When amorphous Co67Ta19Si14 is calculated with r2SCAN (remark: a learned potential made the glass), the ρ is 10.65 g/cm³, the mean coordination number ⟨r⟩ is 12.4, the average bond length is 2.585 Å and the formation energy is -0.0967 eV per atom.
When amorphous Hf70Ba30 oxide is calculated with r2SCAN (remark: a learned potential made the glass), the static dielectric constant is 16.0.
We ran r²SCAN with HSE06's shift on amorphous Si–O–N (35.6 at.% Si, 50.9 at.% O and 13.5 at.% N) (remark: a learned potential made the glass) and found that its calculated optical band gap (Tauc) is 5.77 eV and its n at 633 nm is 1.566.
When amorphous B₂₈.₈Mg₉.₁Si₃.₃O₅₈.₈ is calculated with r²SCAN with HSE06's shift (remark: a learned potential made the glass), the calculated optical band gap (Tauc) is 7.03 eV and the n at 633 nm is 1.532.
We ran r²SCAN with HSE06's shift on amorphous GeS (atomic ratio Ge:S = 43:57) (remark: a learned potential made the glass) and found that its n at 1550 nm is 2.599.
When amorphous Zn₂₀.₂In₁₇.₂Sn₅.₆O₅₇.₁ is calculated with r2SCAN (remark: a learned potential made the glass), the static dielectric constant is 15.2.
We ran r²SCAN+rVV10 on amorphous Hf₃₁.₃Mg₃.₁O₆₅.₆ (remark: a learned potential made the glass) and found that its ρ is 9.156 g/cm³, its modulus of elasticity is 150 GPa, its avg. CN of cations is 6.30, its average bond length is 2.098 Å and its formation energy is -3.68 eV per atom.
We ran r²SCAN with HSE06's shift on amorphous Hf₁₄.₁Zr₁₃.₄Al₆.₉O₆₅.₅ (remark: a learned potential made the glass) and found that its calculated optical band gap (Tauc) is 5.33 eV and its n at 633 nm is 2.067.
We ran r²SCAN with HSE06's shift on amorphous InGeSbTe (atomic ratio In:Ge:Sb:Te = 10:11:31:48) (remark: a learned potential made the glass) and found that its n at 1550 nm is 5.129.
We ran r2SCAN on amorphous Si₂₂.₉P₈.₉O₆₈.₂ (remark: a learned potential made the glass) and found that its static dielectric constant is 4.17.
When amorphous Sb21Ge9Se70 is calculated with r²SCAN with HSE06's shift (remark: a learned potential made the glass; this method failed a lab check: Tauc gap, between like materials), the calculated optical band gap (Tauc) is 1.50 eV.
We ran r²SCAN+rVV10 on amorphous Ta36Y34Hf30 oxide (remark: a learned potential made the glass) and found that its ρ is 7.661 g/cm³, its modulus of elasticity is 121 GPa, its avg. CN of cations is 6.34, its average bond length is 2.142 Å and its formation energy is -3.53 eV per atom.
We ran r²SCAN with HSE06's shift on amorphous GeSiTeSe (atomic ratio Ge:Si:Te:Se = 27:5:21:47) (remark: a learned potential made the glass) and found that its n at 1550 nm is 2.770.
We ran r²SCAN+rVV10 on amorphous Hf72Sr28 oxynitride with 18% N (remark: a learned potential made the glass) and found that its ρ is 8.026 g/cm³, its modulus of elasticity is 106 GPa, its avg. CN of cations is 6.06, its average bond length is 2.254 Å and its formation energy is -3.24 eV per atom.
We ran r2SCAN on amorphous Si₂₁.₄Ca₁₂.₂Al₄.₆O₆₁.₈ (remark: a learned potential made the glass) and found that its static dielectric constant is 7.25.
We ran r²SCAN+rVV10 on amorphous La₁₃.₉Hf₁₂.₇Al₁₀.₉O₆₂.₅ (remark: a learned potential made the glass) and found that its ρ is 6.531 g/cm³, its modulus of elasticity is 106 GPa, its avg. CN of cations is 5.89, its average bond length is 2.204 Å and its formation energy is -3.61 eV per atom.
We ran r²SCAN+rVV10 on amorphous Ga₁₂.₃Si₁₁.₂Sn₇.₉Mg₆O₆₂.₆ (remark: a learned potential made the glass) and found that its ρ is 4.311 g/cm³, its modulus of elasticity is 106 GPa, its avg. CN of cations is 4.76, its average bond length is 1.901 Å and its formation energy is -2.35 eV per atom.
We ran r2SCAN on amorphous Al70Hf19Ti11 oxide (remark: a learned potential made the glass) and found that its static dielectric constant is 12.1.
When amorphous Ga₂₂.₁Sn₁₂.₉Zn₃O₆₂ is calculated with r²SCAN+rVV10 (remark: a learned potential made the glass), the ρ is 5.794 g/cm³, the modulus of elasticity is 118 GPa, the avg. CN of cations is 5.00, the average bond length is 1.965 Å and the formation energy is -1.86 eV per atom.
When amorphous Hf₁₄.₃Ta₈.₄Nb₅Zr₃.₄O₆₈.₉ is calculated with r²SCAN with HSE06's shift (remark: a learned potential made the glass), the calculated optical band gap (Tauc) is 4.49 eV and the n at 633 nm is 2.099.
When amorphous Co₇SiB₂ is calculated with r2SCAN (remark: a learned potential made the glass), the ρ is 7.882 g/cm³, the mean coordination number ⟨r⟩ is 12.0, the average bond length is 2.397 Å and the formation energy is -0.0544 eV per atom.
We ran HSE06 on amorphous Si–Sr–O–N (32 at.% Si, 4 at.% Sr, 56.4 at.% O and 7.7 at.% N) (remark: a learned potential made the glass) and found that its calculated E_gap (incl. tail states) is 4.55 eV.
We ran r2SCAN on amorphous Si₁₉.₇Al₁₁.₄K₈.₃O₆₀.₆ (remark: a learned potential made the glass) and found that its static dielectric constant is 5.59.
When amorphous GeSbTeSe (atomic ratio Ge:Sb:Te:Se = 29:12:34.2:24.8) is calculated with HSE06 (remark: a learned potential made the glass), the calculated band gap excluding tail states is 1.45 eV.
When amorphous In₃₅.₈Hf₃.₅O₆₀.₇ is calculated with r²SCAN+rVV10 (remark: a learned potential made the glass), the ρ is 7.237 g/cm³, the modulus of elasticity is 118 GPa, the avg. CN of cations is 5.74, the average bond length is 2.162 Å and the formation energy is -1.99 eV per atom.
When amorphous Ag15As6Se79 is calculated with r²SCAN+rVV10 (remark: a learned potential made the glass), the ρ is 5.148 g/cm³, the modulus of elasticity is 20.8 GPa, the mean coordination number ⟨r⟩ is 2.86, the average bond length is 2.529 Å and the formation energy is 0.0568 eV per atom.
When amorphous Si–La–O–N (31.7 at.% Si, 7.9 at.% La, 30.2 at.% O and 30.2 at.% N) is calculated with r2SCAN (remark: a learned potential made the glass), the static dielectric constant is 10.6.
When amorphous Ta₂₃.₅Hf₃.₈Si₂.₁O₇₀.₆ is calculated with r2SCAN (remark: a learned potential made the glass), the static dielectric constant is 16.4.
We ran r²SCAN+rVV10 on amorphous SiB:H (11 at.% Si, 56 at.% B and 33 at.% H, density 1.923 g/cm³) (remark: a learned potential made the glass) and found that its modulus of elasticity is 127 GPa, its mean coordination number ⟨r⟩ is 5.76, its average bond length is 1.841 Å, its formation energy is 0.101 eV per atom and its P is 5.4 GPa.
We ran r²SCAN+rVV10 on amorphous SiBN:H (28 at.% Si, 35 at.% B, 10 at.% N and 27 at.% H, density 2.365 g/cm³) (remark: a learned potential made the glass) and found that its modulus of elasticity is 162 GPa, its mean coordination number ⟨r⟩ is 4.82, its average bond length is 1.884 Å, its formation energy is -0.0373 eV per atom and its P is 8.1 GPa.
We ran r2SCAN on amorphous Si–Zr–O–N (37.3 at.% Si, 2 at.% Zr, 24.9 at.% O and 35.8 at.% N) (remark: a learned potential made the glass) and found that its static dielectric constant is 6.98.
We ran r²SCAN with HSE06's shift on amorphous Si–Al–Ca–O–N (25.8 at.% Si, 9.9 at.% Al, 7.3 at.% Ca, 23.4 at.% O and 33.6 at.% N) (remark: a learned potential made the glass) and found that its calculated optical band gap (Tauc) is 5.11 eV and its n at 633 nm is 1.857.